DFT results

Cd2SSeTe2Zn2 (space group Fmm2) / TASK / hole mass (harmonic mean over directions): 0.328 m_e
KTlTe2 (space group I4/mcm) / r2SCAN+D3(BJ) (remark: doubtful: the gap is so narrow that the bands may be inverted) / hole mass (harmonic mean over directions): 0.608 m_e
TlCu2InCl6 (space group R-3) / WC (remark: doubtful) / hole mass (harmonic mean over directions): 4.737 m_e
Cs2KRbAu4Se4 (space group Imm2) / DFT (PBEsol) / hole mass (harmonic mean over directions): 0.769 m_e / highest zone-centre vibration of the computed cell: 235.2 cm⁻¹ / energy of mixing from CsRbAu2Se2 and CsKAu2Se2 in the Amm2 structure: 0.369 meV/atom
half-Heusler AsIrTi (space group F-43m) / MS0 / hole mass (harmonic mean over directions): 0.375 m_e
MgS2Sn (space group P63mc) / MS2 / hole mass (harmonic mean over directions): 0.788 m_e
Ag3AuSe2 (space group R-3m) / DFT (LDA) (remark: doubtful: it relaxed to a cell whose proportions differ from the given one's by over 8%) / hole mass (harmonic mean over directions): 0.532 m_e
CdK2MgP2 (space group P-4m2) / WC (remark: doubtful) / hole mass (harmonic mean over directions): 0.568 m_e
AuK3O2Rb2Te (space group Pmm2) / DFT (r2SCAN) (remark: doubtful) / hole mass (harmonic mean over directions): 2.171 m_e
CsInF2Cl2 (space group P4/mmm) / DFT (PBEsol) / hole mass (harmonic mean over directions): 0.858 m_e / shear modulus (Hill average): 20.11 GPa / Young's modulus (Hill average): 51.56 GPa / elastic constant C11: 102.2 GPa / elastic constant C12: 13.90 GPa
Mg2LaTaO6 (space group R-3) / DFT (PBEsol) (remark: doubtful) / hole mass (harmonic mean over directions): 1.683 m_e
Mo2Se5Te3W2 (space group P3m1) / rVV10 / hole mass (harmonic mean over directions): 1.110 m_e
cubic perovskite F3KZn / mBJ (remark: doubtful) / hole mass (harmonic mean over directions): 1.371 m_e
Al4AsSb3 (space group P3m1) / DFT (r2SCAN) / hole mass (harmonic mean over directions): 0.255 m_e
AlN3Sc2 (space group Cmcm) / DFT (PBEsol) / hole mass (harmonic mean over directions): 0.397 m_e / shear modulus (Hill average): 163.9 GPa / Young's modulus (Hill average): 393.8 GPa / Poisson's ratio (Hill average): 0.202 / longitudinal speed of sound in a polycrystal: 10.15 km/s
NaRa2O6Br (space group Fm-3m) / DFT (PBEsol) (remark: doubtful) / hole mass (harmonic mean over directions): 2.587 m_e
BeMgS4Zn2 (space group P-42m) / DFT (PBEsol) / hole mass (harmonic mean over directions): 0.524 m_e / shear modulus (Hill average): 33.10 GPa / Young's modulus (Hill average): 86.84 GPa / highest zone-centre vibration of the computed cell: 499.3 cm⁻¹ / energy of mixing from BeZn3S4 and BeMg3S4 in the P-43m structure: 8.382 meV/atom / Poisson's ratio (Hill average): 0.312
O4PTl (space group I-4) / WC (remark: doubtful) / hole mass (harmonic mean over directions): 3.836 m_e
I6Li2Zr (space group R-3) / rVV10 / hole mass (harmonic mean over directions): 0.544 m_e / shear modulus (Hill average): 9.70 GPa / Young's modulus (Hill average): 24.55 GPa / elastic constant C11: 36.39 GPa / elastic constant C12: 12.06 GPa
AuGaS2 (space group I-42m) / TASK / hole mass (harmonic mean over directions): 0.663 m_e
F6SrTi (space group Fm-3m) / DFT (PBEsol) (remark: doubtful) / hole mass (harmonic mean over directions): 6.196 m_e
KLiSe (space group P-6m2) / DFT (r2SCAN) (remark: doubtful) / hole mass (harmonic mean over directions): 1.002 m_e
GeHfO4 (space group P-421m) / DFT (r2SCAN) / hole mass (harmonic mean over directions): 1.996 m_e
Pb2SSnTe2 (space group P3m1) / r2SCAN+rVV10 (remark: doubtful) / hole mass (harmonic mean over directions): 0.090 m_e
MgS5Zn4 (space group R-3m) / optB86b-vdW+U / hole mass (harmonic mean over directions): 0.633 m_e
AsCa2I2Mg2P (space group P2/m) / DFT (PBEsol) / hole mass (harmonic mean over directions): 0.354 m_e / shear modulus (Hill average): 23.77 GPa / Young's modulus (Hill average): 58.78 GPa / highest zone-centre vibration of the computed cell: 321.2 cm⁻¹ / Poisson's ratio (Hill average): 0.237 / longitudinal speed of sound in a polycrystal: 4.288 km/s
HgMg2Se5Zn2 (space group R3m) / MVS / hole mass (harmonic mean over directions): 0.479 m_e
Al5In2P7 (space group R3m) / DFT (LDA) / hole mass (harmonic mean over directions): 0.404 m_e
Pb2CdS2Se (space group P-3m1) / DFT (PBEsol) / hole mass (harmonic mean over directions): 0.499 m_e / shear modulus (Hill average): 25.04 GPa / Young's modulus (Hill average): 66.53 GPa / elastic constant C11: 93.34 GPa / elastic constant C12: 50.33 GPa
MgPb2S3 (space group Immm) / AM05 (remark: doubtful) / hole mass (harmonic mean over directions): 0.268 m_e
Ag2CdI4 (space group P-42m) / GFN1-xTB (tight binding) / hole mass (harmonic mean over directions): 0.967 m_e / shear modulus (Hill average): 6.04 GPa / Young's modulus (Hill average): 15.73 GPa / elastic constant C11: 17.71 GPa / elastic constant C12: 9.75 GPa
ZnCd3Te4 (space group Pmm2) / AM05 / hole mass (harmonic mean over directions): 0.172 m_e